Computed values

AlClI adsorbed on Al-terminated θ-CuAl2(001)
functional: optB88-vdW//rev-vdW-DF2
remark: the same calculation in rev-vdW-DF2 missed its lab check
energy of formation from Al(s), HCl(g), HI(g) and H2(g): -3.48 eV

atomic iridium on the Ir(111) surface precovered with iodine at 2.9 atoms/nm², 1.03 nm² cell
functional: rev-vdW-DF2
remark: this method missed its lab check on clean surfaces
ΔEf (reference: Ir(s)): 1.59 eV
E_ads − E_ads(clean surface), positive if weaker: -0.24 eV

CH3CH2CH2CH2(ads) on TiSi2(021) (C49 structure, Si termination, a < c < b)
functional: r2SCAN+rVV10//rev-vdW-DF2
remark: the same calculation in rev-vdW-DF2 missed its lab check
ΔE_form (ref. CH4(g) and H2(g)): 1.69 eV

AlCpI adsorbed on Al/Ir-terminated IrAl(110)
functional: optB88-vdW//rev-vdW-DF2
remark: the same calculation in rev-vdW-DF2 missed its lab check
energy of formation from Al(s), CH4(g), HI(g) and H2(g): 1.67 eV

MoO2(CH3)Cl on Mo(321)
functional: RPBE//rev-vdW-DF2
remark: the same calculation in rev-vdW-DF2 missed its lab check
ΔEf (vs. Mo(s), CH4(g), HCl(g), H2O(g), H2(g)): -2.74 eV

interstitial Cl in amorphous In-Ga oxide (In:Ga = 1:2), at a site where it rests at charge -1 as a chloride ion, with Cl bonded to Ga at 2.46 Å, Ga at 2.47 Å, In at 2.88 Å, Fermi level at the conduction band minimum, against ½Cl2
functional: r2SCAN meta-GGA
remark: a learned potential made the glass; not checked against measurements; one site in one model; includes a lasting rearrangement of the glass
charged-state formation energy (q = -1): -0.91 eV

BF on Ru(0001)
functional: rev-vdW-DF2
remark: this method missed its lab check
formation energy taking BH3(g), HF(g) and H2(g) as reference states: -2.91 eV

an interstitial O2 molecule in amorphous InGaZnO4 (cooled at 3 K/ps), at a site beside a void where it rests at charge 0 as a triplet O2 molecule, with O bonded to Zn at 2.43 Å, and O bonded to no metal, Fermi level at the conduction band minimum, against O2 gas
functional: HSE06 (relaxed in HSE06)
remark: a learned potential made the glass; not checked against measurements, and a related check on crystals missed; without dispersion; one site in one model; includes a lasting rearrangement of the glass
charged-state formation energy (q = 0): 1.10 eV

adsorbed CH2N on Si-terminated Mo3Si(110)
functional: RPBE//rev-vdW-DF2
remark: the same calculation in rev-vdW-DF2 missed its lab check
formation energy taking CH4(g), NH3(g) and H2(g) as reference states: 1.77 eV

Al(acac) adsorbed on Al/Ni-terminated NiAl(110), acac: acetylacetonate
functional: RPBE//rev-vdW-DF2
remark: the same calculation in rev-vdW-DF2 missed its lab check
energy of formation from Al(s), CH4(g), H2O(g) and H2(g): 4.30 eV

CH3CH2C(O)CHCHC on Rh(211)
functional: r2SCAN+rVV10//rev-vdW-DF2
remark: the same calculation in rev-vdW-DF2 missed its lab check; the slab's lower magnetic state isn't used
formation energy taking CH4(g), H2O(g) and H2(g) as reference states: 4.97 eV

fluorine substituting for oxygen in amorphous indium zinc oxide with In:Zn = 5:1, at an O site originally bonded to In at 2.04 Å, In at 2.06 Å, In at 2.08 Å, Fermi level at the conduction band minimum, against ½F2 and ½O2
functional: HSE06 hybrid DFT
remark: a learned potential made the glass; not checked against measurements; one site in one model; the ion has left its site, so it's more like an interstitial near a neutral vacancy; in a larger cell the conduction band may take its electrons
charged-state formation energy (q = -1): -0.04 eV

adsorbed SiHCH3 on Si-terminated NiSi2(111)
functional: RPBE//rev-vdW-DF2
remark: the same calculation in rev-vdW-DF2 missed its lab check
formation energy taking CH4(g), SiH4(g) and H2(g) as reference states: 0.41 eV

CH3C(N)CO on Cu(111)
functional: optB88-vdW//rev-vdW-DF2
remark: the same calculation in rev-vdW-DF2 missed its lab check
E_form using CH4, NH3, H2O and H2 gases as references: 4.90 eV

cyclo[CH(SiCl)CHCHCHCH]/TiSi(210) (Si termination, b < c < a)
functional: RPBE//rev-vdW-DF2
remark: the same calculation in rev-vdW-DF2 missed its lab check
E_form using HCl, SiH4, CH4 and H2 gases as references: 5.74 eV

Hf(NH3)Cl2 adsorbed on Hf/N-terminated HfN(100)
functional: optB88-vdW//rev-vdW-DF2
remark: the same calculation in rev-vdW-DF2 missed its lab check; the program warned about an electronic state
energy of formation from Hf(s), HCl(g), NH3(g) and H2(g): -5.60 eV